We ran r2SCAN fit to orders on MnGeO4 (I41md) (transition: Néel) and found that its Curie-Weiss temperature by the fit to orders is -136 K. When hetaerolite (ZnMn2O4) (transition: Néel) is calculated with r2SCAN+U fit to orders, the Curie-Weiss temperature by the fit to orders is -186 K. As measured, it has a Curie-Weiss temperature of -420 K.